Calculated properties

Crystal, System, Theory, Remark, Result
"hydroxylated monoclinic HfO2(-111), with 2.3 terminal OH and 2.3 bridging OH per nm²", "Hf atom (in Br2Hf; bonded to 2 Br, and to 3 O of the surface) of the adsorbed product of the step O-H* + O-HfBr3* → (O)2HfBr2* + HBr (earlier: HfBr4 binds at O-H and loses Br as HBr), coverage 0.76 per nm²", r2SCAN+rVV10, the product may have lower forms, shortest bond length Hf-Br 2.50 Å; longest bond length Hf-Br 2.72 Å; shortest bond length Hf-O (to the surface) 1.88 Å; longest bond length Hf-O (to the surface) 2.13 Å; height above the adsorbate-free surface's top heavy atom 0.5 Å
"Si3N4 (amorphous, 4.3 NH2 + 4.3 NH per nm²)", "Hf atom (in Br3Hf; bonded to 3 Br, and to 2 N of the surface) of reacted HfBr4 (split into Br3Hf (on N) and Br (on Si)), coverage 0.86 per nm²", r2SCAN+rVV10, "one small patch, and a learned potential made the glass; the surface is metastable, as it has a lower form; other products may be lower", shortest bond length Hf-Br 2.48 Å; longest bond length Hf-Br 2.54 Å; shortest bond length Hf-N (to the surface) 2.16 Å; longest bond length Hf-N (to the surface) 2.23 Å; height above the adsorbate-free surface's top heavy atom 0.5 Å